Q: What does r²SCAN give for Ti₄Mo₃Co (112̄3) (R3̄m)?
A: The work function Φ is 4.03 eV.

Task: estimate the r²SCAN+U result for NiPtO3 (P21/c).
Answer: shear elastic modulus 88 GPa and Young's modulus 232 GPa

Task: estimate the GGA-PBEsol result for Y5Ge3C (P63/mcm).
Answer: average volume per atom 21.8 Å³ per atom

Task: estimate the r²SCAN result for PbGaF₇ (P2₁).
Answer: volumetric mass density 6.03 g cm⁻³, decomposition energy (negative if stable) 29 meV per atom and cohesive energy 3.72 eV/atom

Q: What does r²SCAN+D4 give for TeI (P-3m1)?
A: The magnetization M is 0.00 Bohr magnetons per atom.

Task: estimate the r²SCAN result for CaCu5-type ThNi₅ (112̄1).
Answer: E_surf 2.08 J/m²

Q: What does r²SCAN give for scheelite-type YAsO₄?
A: The mh* along the heaviest direction is 8.20 m_0, the splitting between the top two valence bands at the VBM is 0.00 eV, the minimum VB1–VB2 splitting over states near the VBM is 0.00 eV and the abs(Ev↑ − Ev↓) is 0.00 eV.

Q: What does r²SCAN give for CsTh₂Te₂S (P3̄m1)?
A: The formation energy is -1.65 eV/atom.

Q: What does r²SCAN+rVV10 give for ordered Ba₁.₅Sr₀.₅C₃ (100) (P2₁)?
A: The E_surf is 0.79 J/m².

Task: estimate the r²SCAN result for Hf₂ZrCN₂ (C2/c).
Answer: shear elastic modulus 184 GPa and Young's modulus 448 GPa

Q: What does HSEsol give for Mg6Cd23SnSe30 (P1)?
A: The bandgap calculated with spin–orbit coupling (SOC) is 0.94 eV, the volumetric mass density is 5.21 g cm⁻³ and the decomposition energy (negative if stable) is 25 meV per atom.

Q: What does r²SCAN give for KV₄S₈ (0001) (R3m)?
A: The E_surf is 0.16 J/m².